DFT results

[LAK on r2SCAN geometries] underdense amorphous InGaZnO4 of density 5.24 g/cm³, O atom (bonded to 2 Ga and 1 Zn at 1.82 to 2.00 Å), quenched structure 6, no defects (remark: such values missed their lab check; a learned potential made the glass; the sign means little, as η is near 1): ¹⁷O NMR quadrupolar coupling parameter C_Q = 4.10 MHz
[r2SCAN+rVV10] amorphous SiO2 with 4.1 OH per nm², etch step (*O)2SiF(OH) + HCl(g) → (*O)SiClF(OH) + *OH (HCl breaking the Si-O back bond), at a site where one Si atom starts bonded to F at 1.59, O at 1.59, O at 1.61, O at 1.63 Å, 1.45 nm² cell (remark: not checked against measurements; one patch of a glass that a learned potential made; one site of one small amorphous model; the reference surface relaxed to a lower form; the surface is metastable, as it has a lower form): binding energy of the reactant on the surface before reaction (negative if bound) = -0.51 eV, reaction energy ΔEr from the isolated reactants to the product = 0.31 eV, reaction energy ΔE = E(product) − E(separated reactants), most favorable site found = -0.13 eV
[ωB97M-V//r2SCAN+rVV10] Si(100)-(2×1):H with one H per dimer atom, reaction Si2H6 → SiH2(SiH3)* + H* (opening one of the surface's Si-Si bonds), 1.18 nm² surface unit cell (remark: r2SCAN+rVV10 missed its lab check on barriers): ETS − EIS, with the adsorbed state as initial state (IS) = 2.43 eV, apparent barrier (transition state vs. separated reactants) = 1.93 eV
[optB88-vdW//rev-vdW-DF2] BHF2 on the (0001) surface of ruthenium (remark: the same calculation in rev-vdW-DF2 missed its lab check on binding energies): adsorption Gibbs free energy ΔG_ads(T, p) at T = 200 °C and p = 10 Pa, harmonic approximation = 0.21 eV, adsorption Gibbs free energy ΔG_ads(T, p) at T = 300 °C and p = 10 Pa, harmonic approximation = 0.44 eV, adsorption Gibbs free energy ΔG_ads(T, p) at T = 400 °C and p = 10 Pa, harmonic approximation = 0.68 eV
[r2SCAN+rVV10] isolated slab with 6 metal-atom layers built from bulk P42/nmc HfO2 in the (001) orientation, indexed with a = 3.6 Å, b = 3.6 Å, c = 5.2 Å, coverage of 3 H2O per 25 Å² on each surface (remark: not checked against measurements; the film left that phase as it relaxed, and what it became depends on the search; some molecules are loosely bound and turn easily; sensitive to the arrangement of H): mean Bader charge of H2O bound to no cations (at the face with the higher vacuum level) = 0.00 e
[r2SCAN+rVV10] lithium- and indium-codoped wurtzite ZnO, with 8.33% and 8.33% of cation sites occupied, respectively, cell and ions relaxed to zero stress, single Zn40Li4In4O48 SQS cell: Zn effective coordination number = 3.9, mean Zn bond length = 1.966 Å, Li effective coordination number = 3.8, mean Li bond length = 1.967 Å, In effective coordination number = 4.1, mean In bond length = 2.068 Å
[r2SCAN+rVV10] uncovered (110) face of molybdenum, Cl atom (in ClSi; bonded to Si; one of 2 alike) of reacted Si2Cl6 (split into 2 × ClSi (on Mo) and 4 × Cl (on Mo)), surface coverage 0.89 nm⁻² (remark: other products may be lower): Cl–Si bond length = 2.05 Å, height along the surface normal, measured from the adsorbate-free slab's topmost heavy atom = 3.9 Å